First-principles data

Formula	Symmetry	Case	Functional	Remark	Result
CrRh₂	P6₃/mmc	-	LDA	doubtful: it includes the strain energy of another functional's geometry	formation energy -0.10 eV per atom
LaScZn₂(110) slab	P4/mmm	slab thickness = 4.9 Å	r2SCAN	-	surface energy 1.08 J/m²